Simulation summary

At the r2SCAN with the gap of G₀W₀@r2SCAN, with independent particles level, CaAl₂C₂ (P-3m1) (gap: G0W0, wavelength: 193, period: 100, width: 30, height: 150) shows a refractive index n of the film at 193 nm of 2.71 and a film extinction coefficient at 193 nm of 1.39.
According to DFT-PBEsol, Rb₄O (Pbam) has an electron-phonon resistivity at 300 K of 15.3 uOhm cm.
According to DFT-HSE06, K₂BC₃F (Pmm2) has an average volume per atom of 13.9 Å3/atom.
At the DFT-r2SCAN level, Rb₅SnP₃ (Pnma) shows an E_f of -0.45 eV atom⁻¹.